{"compound": "WCrN2", "space_group": "Cm", "method": "HSE12", "largest spin moment on one atom [μB]": 3.041}
{"compound": "Al4Cr3", "space_group": "I4/mmm", "system": "Va_{Al} (q = 0) defect (next to 8 Al and 6 Cr), 35 atoms per supercell", "method": "rVV10", "largest spin moment on one atom [μB]": 1.930}